Computed values

Within PBE, Bi2Sb2S3Te3 [Cm] (remark: doubtful: it includes the strain energy of another functional's geometry) is found to have a formation energy of -0.17 eV/atom.
Within PBEsol, BaFe2PAs [I4mm] (+1.2% uniaxial strain along [110]) is found to have a density of states within about 0.2 eV of the Fermi level of 0.557 states/eV per atom, an energy relative to the unstrained cell of 1.257 meV/atom and a uniaxial stress, positive in tension of 1.930 GPa.
Mn2GaAl2Ge [P4mm] was studied in MACE-MPA-0 (machine-learned potential), where its elastic constant C44 equals 34.36 GPa.
Within PBE+D3(BJ), GeSSe [P3m1] (-1.6% (0001) biaxial strain) is found to have an energy relative to the unstrained cell of 5.526 meV/atom and a mean in-plane stress, positive in tension of -2.701 GPa.
TaN [I41md] (-1% biaxial strain in the (001) plane) was studied in r²SCAN, where its mean electron effective mass equals 0.44 m_e.
BaMgHfTiO6 [F-43m] was studied in PBE (remark: doubtful), where its hole mass (harmonic mean over directions) equals 1.337 m_e.
Within HSE06@PBE, Ag2PbGeTe4 [Ama2] ((001) in-plane biaxial strain of -2.4%, no out-of-plane cell relaxation) is found to have a theoretical smallest direct gap of 0.921 eV.
Within PBE, InGa7P5As3 [Cm] is found to have a formation energy of -0.36 eV/atom.